{"compound": "Cu2RuO5 (10-1) surface", "space_group": "C2/m, no. 12", "system": "O termination above O", "method": "r2SCAN", "tensile surface stress averaged over directions [N/m]": 0.2}
{"compound": "BaGe2F6 (001) surface", "space_group": "C2/c, no. 15", "system": "F termination above F and F", "method": "r2SCAN", "tensile surface stress averaged over directions [N/m]": 0.2}